At the SevenNet-l3i5 (machine-learned potential) level, rhombohedral KPtF6 (potassium hexafluoroplatinate(V)) (R-3m) (remark: without LO-TO splitting) shows a highest-frequency Γ mode without LO–TO splitting of 554 cm^-1.
At the HSE06 level, a tetragonal YB2C2(101) slab (I4/mcm) (thickness t = 6.4 Å) shows a theoretical bandgap of 0.00 eV. Measurements on bulk YB2C2 (phase not stated) find a band gap of 0 eV (a metal, no gap).